Within GGA-PBEsol, Al₆P₂AsSb₃ (Pmm2) is found to have a bulk modulus of 66 GPa.
Within GGA-PBE, PbSi₃C₄ (P3m1) is found to have a bulk modulus of 169 GPa.
Zr3Sc (Pm-3m) was studied in MACE-MPA-0 (machine-learned potential), where its bulk modulus equals 72 GPa.
Within PET-OMAD-S (machine-learned potential), Cd₃Mg₃S₅Se (P3m1) is found to have a bulk modulus of 76 GPa.
GaAlCu₂O₄ (P3̄1m) was studied in SevenNet-l3i5 (machine-learned potential), where its bulk modulus equals 158 GPa.
Within r²SCAN, Hf₃Ge (Pm3̄n) is found to have a bulk modulus of 120 GPa.
Within GFN1-xTB (tight binding), Mo6PbSe4S4 (P-1) is found to have a bulk modulus of 66 GPa.
Within PET-OMat-S (machine-learned potential), WNb₂Zr₂C₅ (R3̄m) is found to have a bulk modulus of 263 GPa.